DFT results

| crystal | system | theory | remark | result |
|---|---|---|---|---|
| Hf(NH₃)F₃* → Hf(NH₂)F₃* + H* on Hf/N-terminated HfN(100) | - | RPBE//rev-vdW-DF2 | the barrier may be too low, as DFT didn't follow the whole path | reaction barrier measured from the adsorbed reactant 0.14 eV |
| initially bare InP(110), after adsorbing 1.4 I per nm² | 1.47 nm² cell | r²SCAN+rVV10 | this method missed its lab check on level shifts | surface-modification-induced change in vacuum level relative to the electrostatic potential at the slab center 0.31 eV |